Calculated properties

free-standing (01-11) film of 6 cation layers cut from hexagonal (P-3m1) La2O3, indexed using lattice parameters 3.9, 3.9 and 6.1 Å, 2×1 simulation cell, 3 H2O per 55 Å² added to each of the two surfaces by one-shot HSE06 on r²SCAN+rVV10 orbitals and geometries (remark: not checked against measurements) -> energy relative to the bulk hexagonal (P-3m1) phase and free H2O at 0 K -102.6 meV per cation